## a-SiO2 with an OH site density of 4.1 sites/nm², reaction O-H* + RuO4 → O-RuO3(OH)* at a full inhibitor layer of 2,2,6,6-tetramethyl-3,5-heptanedione (enol) (bound by Hthd + OH* → C11H19O2* + H2O; 1.4 per nm²), less one molecule per cell,, in-plane cell area 1.45 nm², pressure of the gas 10 Pa
transition-state theory on r²SCAN+rVV10 results
remark: not checked against measurements; one patch of a glass that a learned potential made; the slab has a lower form; with estimated vibrations
log10 A (s⁻¹), reaction from the adsorbed state, 250 °C: 11.2
log10(k/s⁻¹) from the adsorbed state at 250 °C: 0.4

## amorphous Al2O3 with 7.2 OH per nm², reaction Mo(CO)6 → Mo(CO)5* + CO at a full inhibitor layer of hexanethiol (bound by HexSH + OH* → C6H13S* + H2O; 4.5 per nm²), 1.11 nm² cell, gas at 10 Pa
transition-state theory on r²SCAN+rVV10 results
remark: not checked against measurements; from a constrained structure, not a true saddle; one patch of a glass that a learned potential made; the slab has a lower form; with estimated vibrations
log10 A (s⁻¹), reaction from the adsorbed state, 250 °C: 12.3
log10(k/s⁻¹) from the adsorbed state at 250 °C: -36.4